First-principles data

Crystal & System & Functional & Remark & Log10 of the reaction probability per collision from the gas (300 °C, if the layer doesn't block it) \\
\hline
RuO$_3$* → RuO$_2$* + O* on Ru(0001) precovered with 3.9 C/nm² & A = 1.02 nm² & harmonic transition-state theory on r2SCAN+rVV10//rev-vdW-DF2 & the same calculation in rev-vdW-DF2 missed its lab check on clean surfaces' barriers; the search may have missed a lower arrangement of the layer; any barrier to entering the layer is left out & 0.0 \\
the reaction N2H4* → NH2NH* + H* on Mo(110) precovered with 3.6 Br per nm² & 1.12 nm² cell & harmonic transition-state theory on RPBE//rev-vdW-DF2 & any barrier to entering the layer is left out & -1.8 \\
reaction Cu(hfac)(vtms)* → Cu(hfac)* + vtms* on Al-terminated θ-CuAl2(001) precovered with 5.5 CH3 per nm² & 1.83 nm² cell, hfac: hexafluoroacetylacetonate, vtms: vinyltrimethylsilane, SiC5H12 & harmonic transition-state theory on optB88-vdW//rev-vdW-DF2 & the same calculation in rev-vdW-DF2 missed its lab check on clean surfaces' barriers; the saddle has no imaginary mode on a rigid slab; the surface itself rearranges; the layer rearranges into a higher form than its reference, and a lower one may exist; may be too fast, as any rise to the separated fragments isn't counted; further bonds break past the saddle & 0.0 \\
the reaction N2H4* → NH2NH* + H* on Rh(111) precovered with 6.0 Cl per nm² & 1.01 nm² cell & harmonic transition-state theory on r2SCAN+rVV10//rev-vdW-DF2 & the same calculation in rev-vdW-DF2 missed its lab check on clean surfaces' barriers; any barrier to entering the layer is left out; the slab's lower magnetic state isn't used & 0.0 \\
the reaction O2* → 2 O* on Ir(111) precovered with 2.9 PF3 per nm² & 1.03 nm² cell & harmonic transition-state theory on rev-vdW-DF2 & this method missed its lab check on clean surfaces' barriers; any barrier to entering the layer is left out & 0.0 \\